DFT results

| compound | space group | system | functional | formation energy from the elements [eV per atom] | observed |
|---|---|---|---|---|---|
| Ag2Nb3AsS6 | Amm2, #38 | - | r2SCAN meta-GGA | -0.9 | - |
| La4Sc4AsSe10Br | P1, #1 | - | r2SCAN meta-GGA | -2.1 | - |
| CoAlSi | Pnma, #62 | - | r2SCAN meta-GGA | -0.3 | - |
| Bi2O3 | P2/c, #13 | - | r2SCAN+D4 | -1.3 | Bi2O3 (P21/c): formation enthalpy = -573.9 kJ/mol, or -1.19 eV/atom |
| Li2MgHfZrN4 | R3m | - | r2SCAN meta-GGA | -1.5 | - |
| CsPb30Se30Br | R-3, #148 | - | HSEsol | -0.6 | - |
| Sc3AsSe2 | Immm, #71 | - | r2SCAN meta-GGA | -1.8 | - |
| MgTiPt2Sb2 | I-42d, #122 | - | r2SCAN+rVV10 | -0.9 | - |
| AlSi2Te | P-3m1, #164 | - | r2SCAN+D4 | -0.2 | - |
| TlTaF8 | P-1, #2 | - | r2SCAN+rVV10 | -2.9 | - |
| Y3Ge5Br | Pmmn, #59 | - | r2SCAN+rVV10 | -0.9 | - |
| Si2O3 | R-3c, #167 | - | r2SCAN meta-GGA | -2.6 | - |
| Zn8Al8BiAs7S8 | Cm, #8 | - | r2SCANh | -0.8 | - |
| KLi9Ba17Sc9Si18 | Pmm2, #25 | - | r2SCAN+rVV10 | -0.5 | - |
| H2SiCO | I4/m, #87 | no spin | r2SCAN+rVV10 | -1.1 | - |
| Ba3PaTa5O18 | P321, #150 | - | r2SCAN meta-GGA | -3.3 | - |
| Bi2Te2S | P-3c1 | - | rev-vdW-DF2 | -0.3 | - |
| SrSnSi5N8 | Pmn2_1, #31 | - | HSE06 hybrid DFT | -1.1 | - |
| PdPbBi | F-43m, #216 | - | r2SCAN meta-GGA | -0.2 | - |
| ThMgAsN | P4/nmm | - | r2SCAN meta-GGA | -1.5 | - |
| ZrSiSe | I4/mmm, #139 | - | r2SCAN+rVV10 | -1.2 | - |
| HfBi | P4/nmm, #129 | - | r2SCAN meta-GGA | -0.2 | - |
| Sr4YBi2AlO12 | P2_1/c, #14 | - | r2SCAN+rVV10 | -2.6 | - |
| Co3V8O24 | P-1, #2 | - | r2SCAN+U | -2.1 | - |